First-principles data

PBE run on ordered Mg₀.₅Zn₀.₅O (Pmn2₁) finished: heat of formation = -2.05 eV per atom